Calculated properties

OH adsorbed on Mo(110) precovered with 3.6 PF3 per nm², 1.12 nm² cell; rev-vdW-DF2; shortest bond from adsorbate O to surface Mo 2.11 Å; O-H bond length within the adsorbate 0.98 Å